[HSE06 hybrid DFT] ordered In0.25Al0.75Sb (P-43m), 3d5/2 core orbital of antimony: binding energy EB (E_VBM = 0) = 524.61 eV
[r2SCAN meta-GGA] rhombohedral GST124, 3d core orbital of antimony, reference: antimony, in space group 166: binding energy EB (E_VBM = 0) = 528.76 eV, binding energy shift ΔEB = 0.56 eV, initial-state contribution to the core-level shift = 0.35 eV, final-state contribution to the core-level shift = 0.21 eV